Relaxed structures from a DFT study of B on Si's site at the Si core of the 30° Shockley partial in SiC (F-43m)

They can include metastable forms and reference structures, such as a clean host or a free molecule. Learned potentials proposed many of the starting structures, and made any amorphous part.

The defect in the dipole's cell (BC288Si287, charge -1), relaxed in r2SCAN:
576
Lattice="16.4965 -15.1155 0.7512 15.6266 15.1155 -0.6638 0 0 12.3218" pbc="T T T"
C 9.608 7.23 -0.272
Si 20.35 5.341 -0.162
C 20.324 7.222 -0.171
Si 22.098 7.844 -0.221
Si 11.404 7.856 -0.188
C 11.423 9.75 -0.167
C 16.862 2.198 -0.052
Si 13.276 2.825 -0.09
Si 18.635 2.83 -0.072
C 13.224 4.71 -0.142
C 18.576 4.714 -0.123
Si 15.007 5.337 -0.121
C 14.987 7.224 -0.132
Si 16.769 7.849 -0.128
C 16.771 9.736 -0.103
Si 13.218 10.374 -0.107
Si 18.55 10.359 -0.122
C 18.568 12.246 -0.071
Si 11.669 0.299 0.042
Si 16.942 0.313 0.033
C 13.266 12.264 -0.036
Si 15.064 12.899 -0.017
C 9.975 -0.364 0.116
Si 9.988 -2.256 0.23
Si 20.636 -2.182 0.179
C 22.52 -5.331 0.318
C 24.32 -2.757 0.334
Si 8.253 -4.822 0.368
Si 24.314 -4.675 0.388
C 8.273 -2.998 0.361
C 6.465 -5.4 0.455
Si 4.706 -2.238 0.548
Si 26.143 -2.158 0.654
C 4.734 -0.339 0.659
Si 3.046 0.317 0.745
C 31.68 -0.321 0.845
Si 29.922 0.32 0.898
C 3.235 2.21 0.914
C 26.291 -0.272 0.954
Si 5.056 2.82 0.975
C 5.097 4.714 1.058
Si 26.477 2.895 1.161
C 26.543 4.767 1.172
Si 6.903 5.321 1.19
Si 8.708 7.877 1.241
C 7.369 -0.504 1.26
C 8.786 2.144 1.318
C 10.525 4.702 1.329
Si 23.012 5.348 1.315
C 22.988 7.236 1.302
C 24.699 2.4 1.358
Si 10.567 2.809 1.385
Si 21.319 2.844 1.43
C 15.905 4.711 1.427
C 21.238 4.727 1.365
Si 12.315 5.335 1.382
Si 17.683 5.337 1.417
C 12.304 7.226 1.365
C 17.659 7.223 1.407
Si 19.437 7.846 1.38
Si 14.093 7.852 1.406
C 14.105 9.743 1.433
C 19.431 9.729 1.399
Si 15.892 10.369 1.448
C 23.09 -0.304 1.489
C 14.184 2.195 1.473
C 19.537 2.209 1.472
Si 15.959 2.825 1.475
C 15.932 12.26 1.51
Si 17.719 12.893 1.497
C 12.526 -0.326 1.62
C 17.852 -0.315 1.584
Si 9.001 0.267 1.571
Si 14.283 0.31 1.583
Si 19.613 0.328 1.554
Si 24.713 0.576 1.606
C 14.399 -12.901 1.693
Si 16.179 -12.272 1.672
C 16.229 -10.381 1.731
Si 18.014 -9.754 1.743
Si 16.22 -4.718 1.739
C 16.176 -2.832 1.688
Si 12.61 -2.212 1.707
Si 17.947 -2.198 1.684
Si 12.68 -9.741 1.782
C 12.689 -7.857 1.798
C 18.031 -7.863 1.765
Si 14.461 -7.233 1.766
Si 19.819 -7.235 1.8
C 14.446 -5.347 1.753
C 19.812 -5.344 1.781
Si 10.886 -4.74 1.817
Si 21.599 -4.705 1.829
C 10.855 -2.855 1.781
C 21.559 -2.818 1.763
Si 7.359 -2.307 1.841
Si 23.336 -2.142 1.785
C 23.415 -7.884 1.919
Si 9.133 -7.26 1.901
C 9.124 -5.385 1.91
C 25.219 -5.328 1.964
Si 5.578 -4.77 2.009
C 5.59 -2.896 2.037
Si 27.024 -4.718 2.112
Si 5.797 0.271 2.115
C 27.062 -2.827 2.188
Si 28.879 -2.21 2.263
C 2.187 -0.326 2.278
Si 0.438 0.316 2.328
C 29.024 -0.318 2.415
Si 27.284 0.333 2.503
C 5.988 2.153 2.505
C 27.377 2.229 2.646
Si 25.625 5.347 2.734
Si 7.816 2.744 2.781
B 23.882 2.977 2.838
C 7.813 4.664 2.767
C 23.875 4.68 2.818
Si 9.607 5.322 2.841
C 9.608 7.229 2.808
C 22.274 2.275 2.938
C 13.22 4.707 2.939
Si 20.352 5.343 2.912
C 14.988 7.224 2.948
C 20.325 7.228 2.908
Si 11.403 7.858 2.892
Si 22.1 7.854 2.852
C 11.419 9.754 2.913
Si 22.252 0.381 3.038
C 11.484 2.183 2.967
C 16.862 2.199 3.025
Si 13.269 2.819 2.992
Si 18.633 2.831 2.999
C 18.577 4.716 2.956
Si 15.005 5.335 2.96
Si 16.771 7.85 2.952
C 16.777 9.74 2.977
Si 13.215 10.375 2.975
Si 18.56 10.364 2.957
C 13.257 12.266 3.047
C 18.6 12.257 3.008
C 15.195 -0.32 3.128
C 20.505 -0.291 3.118
Si 11.586 0.301 3.134
Si 16.951 0.314 3.109
Si 15.054 12.899 3.065
C 17.057 -12.904 3.201
Si 18.852 -12.275 3.213
C 13.512 -2.842 3.246
C 18.861 -2.824 3.249
Si 15.274 -2.205 3.216
C 9.791 -0.345 3.216
Si 13.517 -12.265 3.252
C 13.566 -10.375 3.304
C 18.904 -10.383 3.284
Si 20.7 -9.762 3.339
Si 15.341 -9.749 3.281
C 15.354 -7.86 3.302
Si 17.134 -7.232 3.302
C 11.783 -5.364 3.342
C 17.123 -5.344 3.288
Si 13.55 -4.727 3.294
Si 18.905 -4.712 3.304
Si 9.944 -2.222 3.314
Si 20.64 -2.176 3.263
C 10.023 -7.885 3.411
C 20.721 -7.864 3.355
Si 11.792 -7.248 3.35
Si 22.516 -7.235 3.431
C 22.522 -5.327 3.397
C 24.331 -2.747 3.41
C 6.457 -5.38 3.534
Si 8.218 -4.742 3.453
Si 24.318 -4.67 3.466
C 8.18 -2.821 3.453
Si 4.768 -2.246 3.624
Si 26.173 -2.17 3.731
C 4.946 -0.351 3.715
Si 3.144 0.302 3.807
C 31.651 -0.321 3.93
Si 24.764 0.573 3.941
C 26.409 -0.307 4.047
Si 29.899 0.321 3.986
C 3.259 2.198 3.988
Si 5.071 2.809 4.048
C 5.103 4.708 4.131
C 24.72 2.399 4.232
Si 26.489 2.904 4.199
C 26.55 4.773 4.25
Si 6.905 5.319 4.266
Si 23.01 5.352 4.346
Si 8.708 7.876 4.321
C 8.751 2.126 4.417
C 10.518 4.693 4.412
C 21.236 4.729 4.445
C 12.302 7.223 4.445
C 22.987 7.238 4.369
C 19.53 2.21 4.539
Si 10.553 2.796 4.472
Si 21.308 2.846 4.455
C 15.906 4.711 4.507
Si 12.312 5.33 4.462
Si 17.683 5.337 4.495
C 17.658 7.222 4.488
Si 19.436 7.844 4.459
Si 14.093 7.851 4.485
C 14.105 9.741 4.511
C 19.428 9.726 4.483
Si 15.893 10.369 4.526
C 23.205 -0.266 4.599
Si 14.287 0.309 4.644
Si 19.6 0.329 4.636
C 14.186 2.195 4.551
Si 15.959 2.825 4.552
C 15.934 12.26 4.584
Si 17.721 12.894 4.569
C 12.534 -0.328 4.667
C 17.843 -0.315 4.667
C 14.39 -12.9 4.773
Si 16.173 -12.27 4.753
C 16.227 -10.38 4.812
Si 18.012 -9.751 4.823
C 18.031 -7.86 4.846
Si 14.462 -7.231 4.847
C 14.447 -5.346 4.836
Si 16.22 -4.718 4.82
C 10.856 -2.86 4.836
C 16.174 -2.832 4.771
C 21.577 -2.804 4.843
Si 12.61 -2.214 4.773
Si 17.945 -2.198 4.765
Si 8.929 0.26 4.823
Si 12.684 -9.737 4.859
C 12.691 -7.855 4.88
Si 19.82 -7.232 4.881
C 19.816 -5.339 4.861
Si 10.887 -4.743 4.883
Si 21.606 -4.698 4.908
Si 23.367 -2.126 4.87
C 23.416 -7.885 4.997
Si 9.133 -7.262 4.955
C 9.126 -5.389 4.955
C 25.218 -5.329 5.045
Si 5.575 -4.775 5.1
Si 7.337 -2.3 5.102
Si 27.022 -4.721 5.197
C 5.577 -2.905 5.15
C 27.059 -2.83 5.28
C 2.2 -0.324 5.322
Si 28.873 -2.205 5.351
Si 0.446 0.316 5.383
Si 5.72 0.289 5.368
C 29 -0.312 5.519
Si 27.238 0.343 5.599
C 5.955 2.177 5.604
C 7.34 -0.492 5.682
C 27.354 2.233 5.718
Si 23.902 2.903 5.842
C 7.807 4.672 5.848
Si 25.652 5.383 5.807
Si 7.797 2.759 5.872
C 23.88 4.778 5.89
Si 9.605 5.323 5.923
C 9.608 7.23 5.888
Si 22.098 7.845 5.926
C 11.501 2.185 6.046
C 22.163 2.228 6.013
C 13.224 4.711 6.019
C 18.575 4.714 6.036
Si 15.007 5.337 6.039
Si 20.349 5.341 5.989
C 14.987 7.224 6.029
C 20.323 7.223 5.988
Si 16.769 7.849 6.033
Si 11.404 7.856 5.972
C 11.423 9.75 5.993
Si 18.55 10.359 6.038
Si 22.264 0.351 6.098
C 16.86 2.198 6.104
Si 13.276 2.825 6.07
Si 18.632 2.83 6.075
C 16.771 9.736 6.058
Si 13.218 10.373 6.054
C 18.568 12.246 6.09
C 13.266 12.263 6.124
Si 15.064 12.899 6.143
C 15.178 -0.319 6.211
C 20.506 -0.301 6.182
Si 11.669 0.299 6.202
Si 16.942 0.313 6.19
C 17.06 -12.904 6.275
Si 13.508 -12.266 6.329
Si 18.856 -12.276 6.287
C 13.502 -2.836 6.327
C 18.859 -2.829 6.327
Si 15.267 -2.204 6.297
Si 20.636 -2.182 6.338
C 9.975 -0.364 6.276
C 13.564 -10.376 6.384
C 18.905 -10.384 6.358
Si 15.34 -9.751 6.362
Si 20.702 -9.767 6.415
C 15.354 -7.861 6.382
C 20.721 -7.868 6.434
Si 11.795 -7.234 6.43
Si 17.134 -7.234 6.382
C 11.777 -5.351 6.423
C 17.123 -5.346 6.368
Si 13.547 -4.721 6.375
Si 18.904 -4.715 6.384
Si 9.988 -2.255 6.39
C 10.023 -7.854 6.491
Si 22.515 -7.239 6.51
C 22.52 -5.332 6.478
Si 8.254 -4.821 6.526
Si 24.315 -4.677 6.548
C 8.273 -2.998 6.521
C 24.323 -2.759 6.495
C 6.465 -5.399 6.612
Si 4.706 -2.238 6.709
Si 26.148 -2.169 6.814
C 4.734 -0.339 6.82
Si 3.046 0.317 6.905
C 31.68 -0.32 7.005
C 26.303 -0.286 7.117
Si 29.922 0.319 7.056
C 3.235 2.21 7.075
Si 5.056 2.82 7.136
C 5.097 4.713 7.219
Si 26.514 2.893 7.29
C 26.543 4.766 7.329
C 7.369 -0.504 7.421
C 24.746 2.348 7.397
Si 6.903 5.32 7.35
Si 23 5.38 7.442
Si 8.708 7.875 7.402
C 8.786 2.144 7.479
Si 10.567 2.809 7.546
C 10.525 4.702 7.49
C 21.237 4.727 7.525
Si 12.315 5.335 7.543
C 12.304 7.226 7.526
C 22.985 7.252 7.456
Si 19.437 7.846 7.539
C 14.184 2.195 7.634
C 19.52 2.206 7.625
Si 15.958 2.825 7.633
Si 21.281 2.844 7.555
C 15.905 4.711 7.588
Si 17.683 5.337 7.576
C 17.659 7.222 7.568
Si 14.093 7.852 7.567
C 14.105 9.742 7.594
C 19.431 9.729 7.56
Si 15.892 10.369 7.609
C 17.847 -0.317 7.744
C 23.088 -0.31 7.651
Si 9.001 0.267 7.732
Si 14.283 0.31 7.744
Si 19.605 0.322 7.71
Si 24.726 0.535 7.749
C 15.932 12.26 7.671
Si 17.719 12.893 7.658
C 14.391 -12.901 7.849
Si 16.175 -12.272 7.831
C 16.174 -2.833 7.849
Si 17.945 -2.201 7.844
C 12.526 -0.325 7.78
C 16.228 -10.382 7.892
Si 18.014 -9.755 7.903
Si 12.685 -9.739 7.939
C 18.031 -7.864 7.926
Si 14.462 -7.232 7.926
C 14.446 -5.347 7.914
C 19.811 -5.346 7.942
Si 16.22 -4.719 7.899
C 10.856 -2.853 7.942
C 21.557 -2.822 7.924
Si 12.61 -2.211 7.867
Si 23.335 -2.154 7.945
C 12.69 -7.856 7.958
Si 19.818 -7.237 7.961
Si 10.887 -4.737 7.977
Si 21.598 -4.709 7.989
Si 7.359 -2.307 8.002
C 23.415 -7.885 8.08
Si 9.136 -7.252 8.056
C 9.125 -5.381 8.07
C 25.22 -5.33 8.125
Si 5.578 -4.771 8.168
C 5.59 -2.896 8.197
Si 27.025 -4.724 8.273
C 27.065 -2.833 8.35
Si 5.797 0.271 8.275
Si 28.881 -2.213 8.424
C 2.187 -0.326 8.439
Si 0.438 0.315 8.488
C 29.028 -0.321 8.577
Si 27.291 0.326 8.665
C 5.988 2.152 8.666
C 27.371 2.226 8.805
Si 7.816 2.744 8.942
C 7.813 4.664 8.928
Si 25.659 5.381 8.893
Si 23.893 2.943 8.985
C 23.877 4.797 8.976
Si 9.607 5.321 9.002
C 9.608 7.229 8.97
Si 22.098 7.861 9.013
C 11.485 2.184 9.129
C 22.164 2.224 9.101
C 13.221 4.707 9.1
C 18.577 4.715 9.117
Si 15.006 5.335 9.121
Si 20.349 5.345 9.074
C 14.988 7.224 9.11
C 20.325 7.228 9.069
Si 16.772 7.85 9.113
Si 11.404 7.857 9.053
C 16.778 9.74 9.138
C 11.42 9.752 9.075
Si 13.215 10.374 9.136
Si 18.56 10.364 9.118
Si 22.226 0.334 9.201
C 16.86 2.198 9.186
Si 13.27 2.819 9.153
Si 18.626 2.831 9.161
C 13.258 12.265 9.209
C 18.6 12.257 9.169
Si 15.055 12.898 9.226
C 15.193 -0.32 9.289
C 20.487 -0.309 9.279
Si 11.587 0.301 9.295
Si 16.949 0.313 9.271
C 17.054 -12.904 9.362
Si 13.52 -12.266 9.413
Si 18.851 -12.276 9.373
C 18.903 -10.384 9.445
Si 15.342 -9.75 9.442
C 17.12 -5.346 9.449
C 13.512 -2.84 9.406
C 18.855 -2.832 9.41
Si 15.273 -2.205 9.377
Si 20.631 -2.191 9.425
C 9.792 -0.344 9.377
C 13.564 -10.375 9.464
Si 20.699 -9.763 9.5
C 15.354 -7.861 9.463
C 20.72 -7.865 9.516
Si 11.801 -7.238 9.511
Si 17.134 -7.234 9.463
C 11.786 -5.358 9.502
Si 13.552 -4.724 9.455
Si 18.902 -4.718 9.465
Si 9.944 -2.221 9.475
C 10.032 -7.867 9.571
Si 22.516 -7.237 9.592
C 22.521 -5.329 9.559
Si 8.218 -4.74 9.614
Si 24.318 -4.674 9.628
C 8.18 -2.819 9.614
C 24.331 -2.75 9.571
C 6.457 -5.377 9.695
Si 4.768 -2.247 9.785
Si 26.178 -2.181 9.892
C 4.946 -0.352 9.876
Si 3.144 0.302 9.968
C 31.652 -0.322 10.092
Si 29.901 0.32 10.15
Si 24.772 0.534 10.119
C 3.259 2.197 10.148
C 26.418 -0.317 10.207
Si 5.071 2.809 10.209
C 5.103 4.708 10.292
Si 26.53 2.901 10.389
C 26.549 4.771 10.413
Si 6.905 5.319 10.427
C 24.777 2.343 10.519
Si 22.997 5.383 10.539
C 22.984 7.253 10.537
Si 8.708 7.876 10.482
C 8.751 2.126 10.578
Si 10.553 2.796 10.633
C 10.518 4.693 10.573
C 21.236 4.728 10.606
Si 12.312 5.33 10.624
C 12.302 7.223 10.606
C 17.659 7.221 10.649
Si 19.436 7.844 10.622
Si 14.093 7.85 10.646
C 19.429 9.726 10.645
C 14.187 2.195 10.713
C 19.517 2.206 10.707
Si 15.961 2.825 10.715
Si 21.277 2.845 10.65
C 15.906 4.71 10.668
Si 17.684 5.336 10.659
C 14.106 9.741 10.672
Si 15.893 10.369 10.687
C 15.934 12.259 10.745
Si 17.721 12.894 10.73
C 12.534 -0.328 10.829
C 17.839 -0.317 10.829
C 23.197 -0.273 10.755
Si 14.287 0.309 10.806
Si 19.594 0.322 10.803
C 14.387 -12.901 10.937
Si 16.172 -12.271 10.915
C 16.172 -2.834 10.932
Si 12.611 -2.214 10.935
Si 17.942 -2.201 10.927
C 16.226 -10.38 10.973
Si 18.012 -9.752 10.984
Si 12.689 -9.736 11.024
C 12.691 -7.854 11.041
C 18.031 -7.861 11.007
Si 14.463 -7.231 11.009
Si 19.819 -7.234 11.042
C 14.446 -5.346 10.997
C 19.815 -5.341 11.022
Si 10.888 -4.74 11.045
Si 16.219 -4.719 10.982
C 10.857 -2.859 10.997
C 21.574 -2.808 11.004
Si 23.364 -2.135 11.034
Si 8.929 0.26 10.985
Si 9.136 -7.255 11.12
C 9.126 -5.385 11.116
Si 21.604 -4.701 11.07
C 23.416 -7.886 11.159
C 25.218 -5.329 11.207
Si 5.575 -4.776 11.264
C 5.577 -2.905 11.312
Si 7.337 -2.3 11.264
Si 27.022 -4.722 11.36
C 27.058 -2.831 11.445
Si 28.873 -2.205 11.513
C 2.2 -0.324 11.483
Si 0.446 0.315 11.545
Si 5.72 0.289 11.529
C 29.001 -0.313 11.68
C 7.34 -0.492 11.843
Si 27.24 0.343 11.77
C 5.955 2.177 11.765
C 27.363 2.233 11.904
Si 7.797 2.759 12.033
C 7.807 4.673 12.01
Si 25.652 5.382 11.979
Si 23.902 2.903 12.106
C 23.88 4.777 12.053
Si 9.605 5.324 12.084
C 11.501 2.185 12.207
C 22.163 2.226 12.178
C 20.506 -0.302 12.342
Si 22.264 0.35 12.268
C 17.06 -12.904 12.436
Si 18.856 -12.276 12.448
C 15.178 -0.319 12.373
Si 13.512 -12.266 12.504
C 13.564 -10.376 12.548
C 18.905 -10.384 12.519
Si 15.341 -9.75 12.524
C 15.354 -7.861 12.544
Si 17.134 -7.234 12.544
C 17.122 -5.346 12.529
Si 13.547 -4.721 12.536
Si 18.904 -4.715 12.545
C 13.502 -2.836 12.488
C 18.859 -2.829 12.488
Si 15.267 -2.204 12.459
Si 20.702 -9.767 12.576
C 20.721 -7.868 12.595
Si 11.795 -7.235 12.593
C 11.777 -5.352 12.584
C 10.023 -7.855 12.652
Si 22.515 -7.238 12.672
